First-principles data

We ran PBEsol ΔSCF on r²SCAN+rVV10 geometries on a surface Ti atom (bonded to 5 N, and to 2 C of the adsorbate; 0.1 Å below the adsorbate-free surface's top heavy atom) beside intact adsorbed C2H4 on pristine TiN (100) facet (adsorbed at an areal density of 0.86/nm²) (remark: its lab check passed, but had no case like this; its calibration, in a metal, may not carry over) and found that its binding energy Eb of the titanium 2p3/2 level with respect to the Fermi energy after calibration to one experimental line is 454.81 eV.